Computed values

Within r2SCAN molecular dynamics, one impact of a neutral 25 eV He atom on fluorinated m-HfO2(-111) slab with F coverage of 18.3 nm⁻² (perpendicular incidence, path 1.14 Å from F lying 1.0 Å above the top and 1.30 Å from Hf lying 0.5 Å below the top, slab temperature 0 K) (remark: the slab is thin for this impact; one trajectory, not a mean) is found to have a largest depth attained by He along the inward normal from the uppermost host atom (negative above it) of 6.48 Å.
a freestanding (0001)-oriented film of wurtzite AlN (P63mc, 2 cation layers thick) (OH⁻/H⁺ adsorbed on the positive/negative polar surface, 3 of each per 2×2 supercell of area 33 Å²) was studied in r2SCAN+rVV10 (remark: not checked against measurements; it may have no barrier to the lower form; sensitive to the arrangement of H; only metastable; the k-mesh can miss a band edge), where its IE (positive polar face) equals 6.38 eV, its ionisation energy I of the surface with negative bound charge equals 4.25 eV, its Eea (positively polarised face) equals 3.02 eV, its depth of the conduction band minimum below the vacuum level of the negative polar face equals 0.90 eV and its theoretical band gap Eg (counting any surface states) equals 3.4 eV.
The reaction Sn-O-H* + Zr(NMe2)4 → Sn-O-Zr(NMe2)3* + HNMe2 (next cycle's ligand exchange; following O-H* + SnCl4 → O-SnCl3* + HCl and then O-SnCl3* + H2O → O-SnCl2(OH)* + HCl and then O-SnCl2(OH)* + H2O → O-SnCl(OH)2* + HCl and then O-SnCl(OH)2* + H2O → O-Sn(OH)3* + HCl; the grafted Sn is bonded to one O and one OH of the surface) on α-cristobalite SiO2(101) surface with 4.9 single silanol groups/nm² (calculated in a cell of 1.63 square nanometers) was studied in rev-vdW-DF2//r2SCAN+rVV10 (remark: not checked against measurements; the starting surface has a lower form), where its pre-reaction adsorption energy (negative = energetically favorable) equals -2.37 eV, its energy of the separated products relative to the separated reactants equals -1.83 eV, its energy of the adsorbed products relative to the separated reactants, prior to desorption equals -3.02 eV and its desorption energy of the gaseous byproduct equals 1.19 eV.
Within HSE06 (partly with r2SCAN force constants) + T-matrix and Boltzmann transport, Pd on the Si site (PdSi) in 4H-silicon carbide (No. 186) (4H phase, 1×10²⁰ cm⁻³ defects on Si h sites, charge state +2, without free-carrier scattering, orientationally averaged) (remark: the same calculation in r2SCAN missed its lab check on dopants that give free carriers; the defect's scattering is probably a little low; from a small supercell, whose images affect the defect strongly) is found to have a drop in κ_lat at T = 300 K of 64 % and a Δ(1/κ) at 300 K of 3.8 m K/kW.
A defect pair of a Te substitutional and F in an interstitial position (Te_Si–F_i) in silicon-I (charge 0, spin 1/2, about C3v symmetry, nucleus: Si with 4 Si at 2.35 to 2.36 Å, 5.79 Å from the atom with the most spin, mean of 6 alike) was studied in r2SCAN on HSE06 geometries (remark: the cell is far too small for this state; sensitive to the k-mesh), where its spin-up minus spin-down electron count in the atom's Voronoi cell equals 0.007 electrons.
the decomposition of MoOCl4* to MoOCl3* + Cl* over silicon-terminated Mo3Si(110) with preadsorbed hydrogen (14.8 atoms/nm²) (1.35 nm² of surface per periodic cell) was studied in r2SCAN+rVV10//rev-vdW-DF2 (remark: the same calculation in rev-vdW-DF2 missed its lab check on clean surfaces' barriers; the layer rearranges into a higher form than its reference, and a lower one may exist; it may split as it lands; the saddle has no imaginary mode on a rigid slab), where its activation energy (Ea) relative to the adsorbed reactant state equals 0.14 eV.
The etch step (*N)3SiF + HCl(g) → (*N)2SiClF + *NH (HCl breaking the Si-N back bond) on a-Si3N4 with 4.3 NH2/nm² and 4.3 NH/nm² (reacting Si: initial d(Si-F) = 1.60 Å, d(Si-N) = 1.73, 1.76, 1.78 Å, 1.73 Å bond broken, 1.16 nm² supercell) was studied in RPBE//r2SCAN+rVV10 (remark: r2SCAN+rVV10 missed its lab check on barriers; a higher saddle may lie on the way; a lower path may exist; its edge-sharing tetrahedra may be unusually reactive; one patch of a glass that a learned potential made; one site of one small amorphous model; the surface is metastable, as it has a lower form), where its ΔE‡ measured from the separated reactants equals 0.97 eV.
CO_ads → C_ads + O_ads on Ru(0001) (F precoverage = 11.8 nm⁻²) (1.02 nm² of surface per periodic cell) was studied in harmonic transition-state theory on optB88-vdW//rev-vdW-DF2 (remark: the same calculation in rev-vdW-DF2 missed its lab check on clean surfaces' barriers; the barrier may be far too high, as the path may not begin at the reactant's lowest pose), where its log10 of the forward rate constant in s⁻¹ at 200 °C equals -27.7, its log10 of the forward rate constant in s⁻¹ at 300 °C equals -20.8, its log10 of the forward rate constant in s⁻¹ at 400 °C equals -15.9, its log10 kb (s⁻¹ per site, unit coverages) at 300 °C equals -3.2 and its log10(reaction probability per collision from the gas) at 300 °C, site blocking by the layer ignored equals -24.8.
Within r2SCAN+rVV10, the reaction O-AlMe(OiPr)* + H2O → O-Al(OH)(OiPr)* + CH4 (co-reactant's ligand exchange; following O-H* + AlMe2(OiPr) → O-AlMe(OiPr)* + CH4; the grafted Al is bonded to two O of the surface) on hydroxylated monoclinic ZrO2(-111), with 4.5 bridging OH per nm² (calculated in a cell of 1.33 square nanometers) is found to have a TS bond length of the new H-C bond of 1.46 Å, a TS bond length of the new Al-O bond of 2.12 Å, a saddle-point distance R(O···H) of the bond broken in the reaction of 1.16 Å, a saddle-point distance R(Al···C) of the bond broken in the reaction of 2.13 Å and a TS imaginary frequency (lower bound) of 890 cm^-1.